{"formula": "Bi4In4Ba3", "sg": "Immm, #71", "xc": "r²SCAN+rVV10", "volume per atom [A^3/atom]": 35.1}
{"formula": "V2MgO5", "sg": "Cmcm, #63", "case": "start: r²SCAN", "xc": "G0W0@r²SCAN", "G0W0 quasiparticle band gap (r2SCAN starting point) [eV]": 3.51, "smallest same-spin direct gap from G0W0 on top of r²SCAN [eV]": 3.53, "CBM spin splitting (G0W0, r²SCAN starting point) [eV]": 0.00, "valence band edge spin splitting (G0W0 on r2SCAN) [eV]": 0.00}
{"formula": "SiC2N4", "sg": "Pn-3m, #224", "case": "O in an interstitial position", "xc": "the study of a defect (r²SCAN, against HSE06's band edges)", "defect formation energy E_f (EF at midgap, most favorable chemical potentials) [eV]": 3.46, "midgap interstitial formation energy E_form relative to the elemental phase [eV]": 0.29}
{"formula": "ZrTiO4", "sg": "P21212", "case": "interstitial Li", "xc": "the study of a defect (r²SCAN, against HSE06's band edges, with one trapped carrier's self-interaction removed)", "defect formation energy E_f (EF at midgap, most favorable chemical potentials) [eV]": -1.21, "midgap interstitial formation energy E_form relative to the elemental phase [eV]": -2.97}
{"formula": "monoclinic ZrO2", "sg": "P21/c, #14", "case": "Cr-on-Zr substitution", "xc": "the study of a defect (r²SCAN, along one configuration coordinate)", "FWHM of the defect emission band at room temperature [eV]": 0.70, "Huang–Rhys parameter S of the defect center": 14.8}
{"formula": "(100)-oriented SnFe5 surface", "sg": "Cmmm, #65", "xc": "DFT (r2SCAN)", "surface formation energy [J/m²]": 1.60}
{"formula": "AgIn2AsTe2", "sg": "I-4m2", "xc": "r²SCAN+rVV10", "crystallographic density Dx [g/cc]": 5.84, "signed distance to the hull of all other phases (positive above) [meV atom⁻¹]": 11, "E_coh [eV atom⁻¹]": 3.07}
{"formula": "Ba2TbSbO6", "sg": "Fm-3m", "xc": "DFT (r2SCAN)", "bulk modulus [GPa]": 145}
{"formula": "2H-NbLiSe2", "xc": "hybrid DFT (HSE06)", "magnetization M [μ_B/atom]": 0.00}
{"formula": "spinel CdLa2Se4", "xc": "r²SCAN+rVV10", "heat of formation [eV atom⁻¹]": -1.77}
{"formula": "(11-20)-oriented SnPu2 surface", "sg": "P63/mmc, #194", "xc": "DFT (r2SCAN)", "work function [eV]": 3.25}
{"formula": "Rh31Mg32ScSi32", "sg": "Cm, #8", "case": "ISPIN = 1", "xc": "DFT (r2SCAN)", "crystallographic density Dx [g/cc]": 5.50, "E_coh [eV atom⁻¹]": 4.65, "DOS at the Fermi level [per eV per atom]": 0.355}
{"formula": "AuLaO3", "sg": "Pbcm, #57", "case": "neutral O vacancy", "xc": "DFT (PBEsol)", "M_tot(with vacancy) − M_tot(pristine) [Bohr magnetons]": 0.00}
{"formula": "(111)-oriented Al12Si surface", "sg": "Im-3, #204", "xc": "DFT (r2SCAN)", "surface formation energy [J/m²]": 0.89}
{"formula": "YRh2Ge2", "sg": "I4/mmm", "case": "(001) surface", "xc": "RPBE", "hydrogen adsorption energy calculated with the RPBE functional [eV]": -0.11, "CO adsorption energy (RPBE) [eV]": -0.869, "RPBE adsorption energy difference ΔE_H − ΔE_CO [eV]": 0.76}
{"formula": "Nd63Ca", "sg": "Fm-3m, #225", "xc": "DFT (r2SCAN)", "remark": "4f moments left out", "magnetization M [μ_B/atom]": 0.00}